Simulation summary

At the r2SCAN+rVV10 level, FeMn₃S₆ in P1 shows a formation energy of -0.73 eV/atom.
According to r2SCAN+rVV10, against HSE06's band edges, P incorporated on the S sublattice (P_{S}) in CaS₂C₂N₂ in C2/c has a depth ΔE of the deepest defect level from the closer of Ec and Ev of 2.18 eV, a depth of the donor charge transition level from the CBM of 3.54 eV and a dopant acceptor ionisation energy from the valence-band edge of 2.18 eV.
At the the study of adsorption in HSE06 (starting from r2SCAN's structures) level, the NiTaP (210) surface in Pnma shows a HSE06 adsorption energy of COOH of -1.53 eV, an adsorption energy of COOH relative to that of HCOO at the HSE06 level of 1.043 eV and a HSE06 adsorption energy of HCOO of -2.57 eV.
At the r2SCAN+rVV10 level, the (100) surface of RbLiZn2O3 in P42/mnm shows an ionization potential (IP) of 4.33 eV.
According to the study of adsorption in HSE06 (starting from r2SCAN's structures), the (001) surface of Ru3PdAl4 in Pmmm has a hydrogen adsorption energy calculated with the HSE06 hybrid functional of -0.91 eV, a HSE06 adsorption energy of CO of -2.396 eV and a ΔE_ads(H) − ΔE_ads(CO) (HSE06) of 1.49 eV.
At the HSE06+D3 level, HfSe2 in P-3m1 shows a formation energy of -1.53 eV/atom.
At the r²SCAN level, the Be₅Hf (20-21) surface in P6/mmm shows a surface energy per unit area of 2.82 J m⁻².
According to r2SCAN+U, Mn₂ErO₅ in Pbam (remark: 4f moments left out) has a maximum local magnetic moment of 3.27 Bohr magnetons, a magnetization of 0.00 T and an energy of the lowest non-ferromagnetic order relative to the ferromagnetic state of -8 meV per magnetic atom. When Mn2ErO5 (phase not stated) is measured, the ordered moment is 6.9 μB (for Er, 1.5 K, sinusoidal order, neutron diffraction).
According to r²SCAN, the Hf₃CaN₄ (021) surface in Cmmm has an Ead (intact H₂O, r2SCAN) of -0.78 eV.
At the HSE06 level, BeHg₃Te₄ in I-42m shows a theoretical Eg of 0.86 eV.
According to r²SCAN, VTi₅C₆ in C2/m has a formation energy of -0.91 eV/atom.
According to the study of adsorption in HSE06+D4 (starting from r2SCAN+rVV10's structures), the (100) surface of Li2BaSnTe4 in I-42m (remark: at this coverage) has an adsorption energy of hydrogen from HSE06 with the D4 dispersion correction of 1.05 eV.